First-principles data

Calculations on CdSe (10-10) covered by Yb with r²SCAN with HSE06 band edges (remark: this method failed a lab check: a barrier's change between two contacts on one III–V crystal; this method failed a lab check: a barrier's change between two nitrides or other such compounds on Si or Ge) yield an electron barrier of -0.542 eV and a hole barrier of 1.96 eV.

With r²SCAN+rVV10 with HSE06 band edges, we obtain for Fm-3m Cu(111) on P-3m1 ZrS2(0001) (remark: this method failed a lab check: a barrier's change between two metals on one substrate) an electron barrier of 0.214 eV and a hole barrier of 1.46 eV.

With r²SCAN+rVV10 with HSE06 band edges, we obtain for P63/mmc La(0001) on F-43m BAs(111)A, fit 3 (remark: this method failed a lab check: a barrier's change between two metals on one substrate) an electron barrier of 0.977 eV and a hole barrier of 0.778 eV.

Calculations on CoGa (111) on a tetragonal ZrO2 (100) substrate with r²SCAN+rVV10 with HSE06 band edges (remark: this method failed a lab check: a barrier's change between two metals on one substrate) yield an electron barrier of 1.88 eV and a hole barrier of 3.81 eV.

Calculations on P63/mmc V2AlC(0001) on P-3m1 Ge2Sb2Te5(0001) with r²SCAN+rVV10 with HSE06 band edges (remark: this method failed a lab check: a barrier's change between two metals on one substrate) yield an electron barrier of -0.140 eV and a hole barrier of 0.473 eV.

Calculations on HoRh (100) on a Ba3GeO (010) substrate with r²SCAN+rVV10 with HSE06 band edges (remark: this method failed a lab check: a barrier's change between two metals on one substrate; 4f levels left out) yield an electron barrier of 0.995 eV and a hole barrier of -0.414 eV.

Calculations on MoSe2 monolayer/Sb (01-12) with r²SCAN+rVV10 with HSE06 band edges (remark: this method failed a lab check: a barrier's change between two contacts, against spectra) yield an electron barrier of 0.533 eV and a hole barrier of 1.27 eV.

With r²SCAN+rVV10 with HSE06 band edges, we obtain for TiC (100) on a SrTiO3 (100) substrate (remark: this method failed a lab check: a barrier's change between two metals on one substrate) an electron barrier of 0.543 eV and a hole barrier of 2.79 eV.

With r²SCAN+rVV10 with HSE06 band edges, we obtain for P63/mmc Co(0001) on P63mc CdS(0001)B, fit 2 (remark: this method failed a lab check: a barrier's change between two metals on one substrate) an electron barrier of 0.235 eV and a hole barrier of 1.96 eV.

Calculations on Ca (110) on a CaNb2O4 (100) substrate with r²SCAN+rVV10 with HSE06 band edges (remark: this method failed a lab check: a barrier's change between two metals on one substrate) yield an electron barrier of 1.18 eV and a hole barrier of 0.917 eV.

With r²SCAN+rVV10 with HSE06 band edges, we obtain for Cu (100) on a La3TaO7 (100) substrate (remark: this method failed a lab check: a barrier's change between two metals on one substrate) an electron barrier of 2.86 eV and a hole barrier of 2.07 eV.

Calculations on SmRh (110) on a trigonal GeO2 (10-11) substrate with r²SCAN+rVV10 with HSE06 band edges (remark: this method failed a lab check: a barrier's change between two metals on one substrate; 4f levels left out) yield an electron barrier of 0.317 eV and a hole barrier of 5.12 eV.

With r²SCAN+rVV10 with HSE06 band edges, we obtain for Ir3Si (110) on a ZrGeTe4 (010) substrate (remark: this method failed a lab check: a barrier's change between two metals on one substrate) an electron barrier of 0.547 eV and a hole barrier of 0.0913 eV.

With r²SCAN+rVV10 with HSE06 band edges, we obtain for Fd-3m ScNi2(100) on P42/nmc HfO2(100), fit 3 (remark: this method failed a lab check: a barrier's change between two metals on one substrate) an electron barrier of 1.78 eV and a hole barrier of 4.53 eV.

Calculations on Pt (001) on a MgWO4 (010) substrate with r²SCAN+rVV10 with HSE06 band edges yield an electron barrier of 1.61 eV.

Calculations on Ir (111) on a Hf-ended SrHfO3 (010) substrate with r²SCAN+rVV10 with HSE06 band edges yield an electron barrier of 3.07 eV.